Computed values

CuFeCrO4 [#91] by r2SCAN+U → electron DOS mass mde 7.5 m₀, effective conduction band density of states (300 K) 5.1e+20 per cm³, energy distance to the next-lowest conduction band with the same spin orientation 0.00 eV, separation between the spin-up and spin-down conduction band minima 0.79 eV, hole mass 5.7 m₀, valence band DOS mass 3.0 m₀
Rb3ScNb2O8 [#164] by r2SCAN meta-GGA → electron DOS mass mde 2.0 m₀, effective conduction band density of states (300 K) 7.3e+19 per cm³, ΔE to next CB 0.00 eV, hole mass 3.2 m₀, valence band DOS mass 8.2 m₀, VB effective density of states at room temperature 5.9e+20 per cm³
Ba3Er4O9 [#155] by r2SCAN meta-GGA → electron DOS mass mde 0.88 m₀, effective conduction band density of states (300 K) 2.1e+19 per cm³, ΔE to next CB 0.95 eV, hole mass 3.3 m₀, valence band DOS mass 3.3 m₀, VB effective density of states at room temperature 1.5e+20 per cm³
KTaN2 [#122] by r2SCAN meta-GGA → electron DOS mass mde 1.3 m₀, effective conduction band density of states (300 K) 3.9e+19 per cm³, ΔE to next CB 0.26 eV, hole mass 1.1 m₀, valence band DOS mass 2.0 m₀, VB effective density of states at room temperature 6.9e+19 per cm³
C4H12Cl2PdS2 [#14] by r2SCAN+rVV10 → electron DOS mass mde 3.2 m₀, effective conduction band density of states (300 K) 1.4e+20 per cm³, ΔE to next CB 0.02 eV, hole mass 32 m₀, valence band DOS mass 26 m₀, VB effective density of states at room temperature 3.3e+21 per cm³
RbAgMnCl6 [C2] by r2SCAN+U+rVV10 → electron DOS mass mde 9.5 m₀, effective conduction band density of states (300 K) 7.3e+20 per cm³, energy distance to the next-lowest conduction band with the same spin orientation 0.00 eV, hole mass 33 m₀, valence band DOS mass 13 m₀, VB effective density of states at room temperature 1.2e+21 per cm³
GeP2Se6 [#146] by r2SCAN+rVV10 → electron DOS mass mde 0.22 m₀, effective conduction band density of states (300 K) 2.5e+18 per cm³, ΔE to next CB 2.21 eV, hole mass 1.5 m₀, valence band DOS mass 5.4 m₀, VB effective density of states at room temperature 3.1e+20 per cm³
Ag3BiCl7 [Cm] by r2SCAN+rVV10 → electron DOS mass mde 14 m₀, effective conduction band density of states (300 K) 1.3e+21 per cm³, energy distance to the next-lowest conduction band with the same spin orientation 2.72 eV, hole mass 26 m₀, valence band DOS mass 14 m₀, VB effective density of states at room temperature 1.3e+21 per cm³